Calculated properties

## Cs4Fe2O3Te2 [P-3m1]
HSE results
ΔHf: -1.40 eV atom⁻¹